DFT results

With r²SCAN+rVV10, we obtain for NO adsorbed on bare bixbyite In2O3(111) (coverage 0.56 per nm², intact) (remark: a self-trapped state could be lower; the gap nearly closes, so it's sensitive to the cell and method) a nonlocal correlation contribution to the adsorption energy (dispersion) of -0.17 eV, a change in zero-point energy upon adsorption of 0.09 eV and an ω_max of the adsorbate (harmonic) of 1394 1/cm. With r²SCAN+rVV10, we obtain for InMe3 adsorbed on bare Re(0001) (coverage 0.95 per nm², reacted: split into InCH3 (on Re) and 2 × CH3 (on Re), 2 In-C bonds opened) a nonlocal correlation contribution to the adsorption energy (dispersion) of -0.74 eV. Calculations on F2 on Si0.5Ge0.5(100) with Si–OH and Ge–H on every dimer, arranged on alternate sides of the row (coverage 0.82 per nm², reacted: split into 2 × F (on Si), 1 F-F bond opened) with r²SCAN+rVV10 (remark: one random arrangement of the alloy) yield a nonlocal correlation contribution to the adsorption energy (dispersion) of -0.09 eV. With r²SCAN+rVV10, we obtain for Ta(NMe2)5 adsorbed on fluorinated rutile SnO2(110), with 4.7 terminal F and 4.7 bridging F per nm² (adsorbed without dissociation, 0.78/nm²) (remark: the gap nearly closes, so it's sensitive to the cell and method) a nonlocal correlation contribution to the adsorption energy (dispersion) of -0.64 eV.